Computed values

[DFT-r2SCAN] YPtAuIn (F-43m, no. 216), Ni(Au) center, 1 of 8 replaced: energy of substitution = 0.8 eV
[DFT-PBEsol] Ga7P4As3 (Cm), Mg substituting for Ga (site 7 of 7), 1 in 14: energy of substitution = 0.6 eV
[DFT-r2SCAN] Cs3PtO4 (I4/mmm, no. 139), Se(O) center, 1 of 16 replaced: energy of substitution = 1.6 eV
[HSE06+D3(BJ)] SnPt3Se8 (C2/m, no. 12), Sb(Pt) center (site 1 of 2), 1 of 6 replaced (remark: doubtful: it includes the strain energy of another functional's geometry): energy of substitution = 1.2 eV
[DFT-PBEsol] La3Ru (Pnma), Cu substituting for Ru, 1 in 8: energy of substitution = 0.5 eV
[DFT-HSE06] SrTl2SnCl6 (R3, no. 146), Se(Cl) center (site 2 of 2), 1 of 18 replaced: energy of substitution = 2.4 eV
[r2SCAN+SOC] Ti2Ag (I4/mmm, no. 139), Ga(Ti) center, 1 of 18 replaced (remark: doubtful: it includes the strain energy of another functional's geometry): energy of substitution = -0.5 eV
[SOGGA] ScNi4Cd (F-43m), Fe substituting for Ni, 1 in 16: energy of substitution = 0.6 eV
[PET-OMat-S (machine-learned potential)] MoPd6Al (P4/mmm, no. 123), Sn(Al) center, 1 of 4 replaced: energy of substitution = 0.8 eV
[DFT-PBEsol] SrLa2AlO (P2/m, no. 10), B(O) center, 1 of 6 replaced: energy of substitution = 7.4 eV
[vdW-DF-cx] YScO2 (R-3m, no. 166), Bi(Sc) center, 1 of 7 replaced (remark: doubtful: it includes the strain energy of another functional's geometry): energy of substitution = 1.2 eV
[PET-OMat-S (machine-learned potential)] VCo3 (Pm-3m), Al substituting for Co, 1 in 24: energy of substitution = -0.4 eV
[DFT-PBEsol] scheelite-type ScVO4 (I41/a, no. 88), Pt(V) center, 1 of 4 replaced: energy of substitution = 8.3 eV
[DFT-r2SCAN] TiCo2Al2 (I4/mmm, no. 139), Pb(Al) center, 1 of 10 replaced (remark: doubtful: it includes the strain energy of another functional's geometry): energy of substitution = 2.1 eV
[DFT-PBEsol] HfWSi (Pnma, no. 62), Nb(Hf) center, 1 of 8 replaced: energy of substitution = 0.7 eV
[DFT-PBEsol] Sr4GaSi3 (Pmm2, no. 25), Al(Ga) center, 1 of 4 replaced: energy of substitution = 0.5 eV